The reaction Al-O + H2O → Al-OH + H-O of one molecule with one Al-O bond in glassy MgAl2O4 (typical-bond average, N = 2) was studied in rev-vdW-DF2 on r²SCAN+rVV10 geometries (remark: barely checked against measurements; a learned potential made the glass; probably about 0.2 eV too low, to judge by coupled cluster on molecules; the search is unsure in glasses with a metal; many such bonds gave no path; the molecule may have easier ways to react; at some sites the attacked bond doesn't fully break; at some sites a higher saddle may lie on the way), where its transition state energy ETS (referenced to the free gas and pristine glass) equals 1.83 eV.